DFT results

Nb (Im-3m), free-standing 0.57 nm diameter [111] nanowire, 4 atoms per repeat by PBEsol on rescaled r²SCAN geometries (remark: not checked against measurements) → energy ΔE above the bulk crystalline phase (T = 0 K) 2.165 eV atom⁻¹, (E − E_bulk)/A at 0 K (A the nominal surface area) 2.76 J/m2
corundum (Al2O3), P-on-Al substitution, charge +2 by DFT (r2SCAN) → Q_Al (Bader, single atom at r = 3.6 Å from the defect centre) 2.51 e